DFT results

PBEsol run on CaZnF4 (010) in No. 65, 7.1 Å thick film finished: electron affinity = 3.27 eV
MS2 run on α-Li2O (111), 5.3 Å thick film finished: electron affinity = 0.94 eV
r2SCAN+rVV10 run on rutile TiO2 (110), 13.0 Å thick film finished: electron affinity = 5.34 eV; vs experimental value: TiO2 (rutile, P42/mnm): electron affinity 3.9 eV (approximate)
r2SCAN run on Rb2CdCl4 in I4/mmm, (100) surface, 13.0 Å film finished: electron affinity = 2.67 eV
PBEsol run on NaNbO3 in R3c, (11-20) surface, 8.2 Å film finished: electron affinity = 4.30 eV
PBE run on SnGeS4, two-dimensional crystal finished: electron affinity = 4.62 eV
PBE run on HfO2, film with its surfaces parallel to the (001) planes, thickness ≈ 10 Å, Se substituted for the outermost O finished: electron affinity = 4.14 eV
PBE run on WMoO6 in No. 31, two-dimensional crystal, number of layers: 3 (remark: doubtful) finished: electron affinity = 6.87 eV
PBE run on Mg3NP in Pnma, (100) surface, 11.8 Å film finished: electron affinity = 2.24 eV
PBEsol run on ZnO (110) in No. 216, 8.1 Å thick film finished: electron affinity = 4.79 eV; vs experimental value: ZnO (P63mc): electron affinity 4.35 eV (approximate)
HSEsol run on Ga3As2Sb (11-20) in No. 156, 4.1 Å thick film finished: electron affinity = 3.61 eV
r2SCAN+D3(BJ) run on InN (10-10), 12.2 Å thick film finished: electron affinity = 4.89 eV; vs experimental value: InN (P63mc): electron affinity 5.8 eV
LAK run on BaNCSCl (010) in No. 11, 9.3 Å thick film finished: electron affinity = 1.39 eV
PBE run on CsGaS2-mC16 (001), 8.3 Å thick film finished: electron affinity = 2.66 eV
r2SCAN run on zinc-blende AlN (110), 18.5 Å thick film finished: electron affinity = 2.44 eV; vs experimental value: AlN (P63mc): electron affinity 1.9 eV
PBE run on ilmenite ZnSnO3 (10-11), 8.8 Å thick film finished: electron affinity = 5.63 eV